Relaxed structures from a DFT study of a free-standing (111) film of 3 cation layers cut from monoclinic (P21/c) ZrO2; with 4 × (O replaced by 2 F) on each face per 49 Å² cell

They can include metastable forms, forms that only their symmetry keeps from distorting, and reference structures, such as a clean host or a free molecule. Many lattices were held, and may come from another functional. Learned potentials proposed many of the starting structures, and made any amorphous part.

A film (16 F, 16 O and 12 Zr atoms), relaxed in r2SCAN+rVV10:
44
Lattice="7.3283 0 0 -3.1496 6.743 0 0 0 23.6" pbc="T T F"
F 4.934 0.835 6.999
F 1.502 1.782 7.129
F 4.045 4.196 7.338
F -0.99 5.887 7.783
F -0.889 2.664 8.331
O 1.65 5.28 8.439
F 7.114 0.039 8.538
F 3.575 2.058 8.697
Zr 1.616 0.956 8.832
Zr 5.079 0.558 8.855
Zr -0.174 4.413 9.05
Zr 3.278 4.154 9.066
O 1.409 3.005 9.538
O 5.195 4.488 9.864
O 0.06 6.682 9.887
F 2.878 5.789 10.477
O 5.613 1.625 10.667
O 1.02 0.873 10.916
O 3.351 3.232 11.14
O -0.066 4.309 11.215
Zr 1.443 2.86 11.733
Zr 5.271 3.397 11.715
Zr -0.483 6.412 11.92
Zr 6.56 0.312 12.072
O -2.446 5.521 12.479
O 1.469 6.556 12.516
O -0.472 2.247 12.859
O 2.313 1.373 13.031
O 1.984 3.92 13.437
O -0.395 5.34 13.817
O 4.675 3.243 13.87
O 6.587 0.039 14.2
Zr 1.537 5.614 14.503
Zr -2.258 5.431 14.614
F 4.334 0.984 14.832
Zr 2.763 2.441 14.76
Zr 6.205 2.158 14.946
F 1.636 0.411 15.403
F 0.77 2.834 15.365
F 3.222 4.634 15.509
F -1.504 4.006 15.946
F 0.829 5.531 16.266
F 6.234 1.239 16.601
F 3.291 2.366 16.591

A film (16 F, 16 O and 12 Zr atoms), relaxed in r2SCAN+rVV10:
44
Lattice="7.3283 0 0 -3.1496 6.743 0 0 0 23.8" pbc="T T F"
F 5.013 0.757 6.992
F 1.414 1.854 7.133
F 4.034 4.41 7.36
F -0.966 5.908 7.81
F -1.019 2.732 8.344
F 1.663 5.273 8.296
F 7.142 0.231 8.614
Zr 1.747 1.031 8.812
O 3.559 2.068 8.771
Zr 5.101 0.742 8.878
Zr 3.331 4.052 9.08
Zr -0.267 4.451 9.15
O 1.34 3.124 9.573
O 5.174 4.481 9.913
O 0.14 6.549 9.912
F 2.804 5.812 10.391
O 5.655 1.678 10.72
O 1.121 0.917 10.917
O 3.322 3.294 11.238
O -0.104 4.317 11.31
Zr 1.417 2.845 11.725
Zr 5.267 3.41 11.821
Zr -0.429 6.467 11.979
Zr 6.57 0.288 12.075
O -2.387 5.559 12.49
O 1.516 6.582 12.562
O -0.462 2.216 12.883
O 2.332 1.454 13.08
F 2.034 4.064 13.409
O 4.697 3.327 13.887
O -0.336 5.395 13.887
O 6.646 0.009 14.227
Zr -2.224 5.425 14.651
Zr 1.506 5.824 14.72
Zr 2.886 2.391 14.922
O 4.427 1.065 15.03
Zr 6.24 2.102 14.988
F 0.845 2.9 15.185
F 1.678 0.4 15.457
F 3.175 4.604 15.504
F -1.526 3.968 15.99
F 0.804 5.464 16.44
F 6.573 1.278 16.667
F 2.975 2.377 16.808

A film (16 F, 16 O and 12 Zr atoms), relaxed in r2SCAN+rVV10:
44
Lattice="7.3283 0 0 -3.1496 6.743 0 0 0 23.6" pbc="T T F"
F 4.581 0.754 6.984
F 1.738 1.936 6.982
F 3.978 4.312 7.288
F -1.023 5.85 7.619
F 1.59 5.22 8.041
F -0.128 0.301 8.147
F -1.003 2.689 8.147
Zr 1.764 0.965 8.608
Zr 5.223 0.688 8.784
F 3.626 2.13 8.772
Zr 3.266 4.239 9.05
Zr -0.259 4.419 8.95
O 1.37 3.095 9.384
O 5.209 4.488 9.739
O 0.14 6.596 9.681
O 2.863 5.954 10.086
O 5.633 1.736 10.524
O 1.109 0.902 10.678
O 3.318 3.33 11.068
O -0.074 4.329 11.105
Zr 1.402 2.825 11.536
Zr 5.279 3.438 11.652
Zr 6.532 0.241 11.818
Zr -0.443 6.462 11.781
O -2.385 5.558 12.294
O 1.483 6.591 12.368
O -0.464 2.212 12.668
O 2.32 1.449 12.868
F 2.019 4.057 13.214
O 4.686 3.322 13.693
O -0.352 5.386 13.683
O 3.476 6.726 14.019
Zr -2.239 5.42 14.459
Zr 1.495 5.817 14.517
Zr 2.874 2.384 14.733
O 4.413 1.06 14.831
Zr 6.235 2.08 14.769
F 0.834 2.894 14.987
F 1.668 0.406 15.241
F 3.161 4.589 15.315
F -1.534 3.953 15.784
F 0.785 5.463 16.235
F 6.573 1.261 16.45
F 2.956 2.365 16.618
